Compound	Symmetry	Method	Colour CIELAB (L*)	Colour CIELAB (a*)	Colour CIELAB (b*)	Colour CIELAB (C*)
SnTeSe₃	#186	r2SCAN+rVV10	80	2	-2	3